First-principles data

a-Ge35Si13Sb11Te11.5Se29.5 by r2SCAN+D3 (remark: a learned potential made the glass) -> formation energy -0.044 eV/atom
a-(PbO)0.318(Bi2O3)0.136(TiO2)0.148(TeO2)0.398 by r2SCAN+rVV10 (remark: a learned potential made the glass) -> density 6.879 g/cm³, Young's modulus 40.749 GPa, mean coordination of the cations 4.866, mean bond length 2.219 Å, formation energy -1.546 eV/atom
a-Ga30Si11Te59 by r2SCAN+rVV10 (remark: a learned potential made the glass) -> electronic dielectric constant 9.78, static dielectric constant 13.7
a-Si62C38 (at.%, ρ = 2.280 g/cm³) by r2SCAN+rVV10 (remark: a learned potential made the glass; this method failed its lab check; its conductivities tend to be low) -> Allen-Feldman thermal conductivity (100 K) 0.367 W/(m K), Allen-Feldman thermal conductivity (150 K) 0.544 W/(m K), Allen-Feldman thermal conductivity (200 K) 0.659 W/(m K), Allen-Feldman thermal conductivity (250 K) 0.734 W/(m K), Allen-Feldman thermal conductivity (400 K) 0.841 W/(m K), Allen-Feldman thermal conductivity (500 K) 0.872 W/(m K)
a-(SiO2)0.81(ZrO2)0.19 by r2SCAN+rVV10 (remark: a learned potential made the glass) -> mean Born charge (O) -1.76 e, mean Born charge (Si) 3.36 e, mean Born charge (Zr) 4.23 e
a-Al40O60 (at.%), nitrogen interstitial defect (N_{i}), averaged over sites by HSE06 hybrid DFT (remark: this method missed its lab check; a learned potential made the glass; only 3 of 6 sites gave a value) -> vertical level above valence band (charge -2 to -1) 0.93 eV, vertical level below conduction band (charge -2 to -1) 4.57 eV
a-(Ta2O5)0.87(Nb2O5)0.13 by r2SCAN meta-GGA (remark: a learned potential made the glass) -> static dielectric constant 21.504
a-(HfO2)0.947(Y2O3)0.053 by r2SCAN+rVV10 (remark: a learned potential made the glass) -> harmonic heat capacity (500 K) 0.328 J/(g K), harmonic heat capacity (600 K) 0.339 J/(g K)
a-Ge20Te49Se31 by r2SCAN with HSE06's shift (remark: a learned potential made the glass) -> refractive index at 1550 nm 3.657
a-Zr16.67Si16.67O66.67 (at.%), iron incorporated on the silicon site (Fe_{Si}), site-averaged, EF at the VBM, referenced to bcc Fe and elemental Si by r2SCAN meta-GGA (remark: the same calculation in HSE06 failed its lab check; a learned potential made the glass) -> formation energy (charge +1) 5.19 eV, formation energy (charge 0) 5.51 eV, formation energy (charge -1) 6.71 eV, formation energy (charge -2) 9.86 eV, formation energy (charge -3) 14.51 eV
a-(ZrO2)0.895(Ta2O5)0.105 by r2SCAN+rVV10 (remark: a learned potential made the glass) -> density 6.18 g/cm³
a-Si24As30Te26Se20 by r2SCAN+rVV10 (remark: a learned potential made the glass) -> mean Born charge (As) 0.06 e, mean Born charge (Se) -1.42 e, mean Born charge (Si) 1.90 e, mean Born charge (Te) -0.69 e
a-(ZnO)0.597(MgO)0.298(Al2O3)0.105 by r2SCAN+rVV10 (remark: a learned potential made the glass) -> electronic dielectric constant 3.47, static dielectric constant 11.0
a-As30Te56Se14 by r2SCAN+rVV10 (remark: a learned potential made the glass) -> density 5.319 g/cm³, Young's modulus 18.423 GPa, mean coordination 2.400, mean bond length 2.651 Å, formation energy 0.087 eV/atom
a-Ge34Te30S36 by r2SCAN+rVV10 (remark: a learned potential made the glass; its conductivities tend to be high) -> Cahill-Pohl minimum thermal conductivity at 300 K 0.30 W/(m K), Cahill-Pohl minimum thermal conductivity at high temperature 0.31 W/(m K), longitudinal speed of sound 2.51 km/s, transverse speed of sound 1.41 km/s
a-(Ga2O3)0.333(HfO2)0.667 by r2SCAN+rVV10 (remark: a learned potential made the glass) -> density 7.46 g/cm³